Computed values

compound  space group  system  method  remark  calculated energy gap [eV]  measured
monoclinic Zr6InGa2N3  C2/m  on the lattice of Zr6AlGa2N3  DFT-HSE06  -  0.0  -
orthorhombic ZnHg3S3Te  Pmn2_1  -  HSEsol  -  0.8  -
Na2ZnCl4  Cmmm  -  DD-RSH-CAM  -  8.1  -
hexagonal YAuSi  P6_3mc  -  OFR2  -  0.0  -
RbLiBr2  Immm  at 3 GPa  DFT-HSE06  -  5.6  -
orthorhombic Ca4SSe3  Cmmm  -1.2% biaxial strain in the (001) plane  DD-RSH-CAM  -  3.6  -
orthorhombic Ir6Cu3Mg2Zn  Cmm2  -  DFT-PBEsol  doubtful: it relaxed to a cell whose proportions differ from the given one's by over 8%  0.0  -
Au2AgPdIn2  P-4m2  -  PBEsol+SOC  -  0.0  -
HgZnSn2Sb4  I-4  -  PBE0  doubtful: the k-mesh, or the interpolation on it, may be too coarse  0.4  -
trigonal Zr2Sn2PtS10  P-3m1  at 1 GPa  HSE06+D3(BJ)  -  0.9  -
tetragonal Ag2Au3Zn  P4/mmm  on the lattice of Ag2Pd3Zn  DFT-r2SCAN  -  0.0  -
rhombohedral Zn3InGaS6  R3m  -  DFT-HSE06  doubtful: the cells may differ in a second way, such as a distortion that only some of them made, so their differences needn't come from the stated change  0.6  Zn3InGaS6 (phase not stated): band gap = 3.26 eV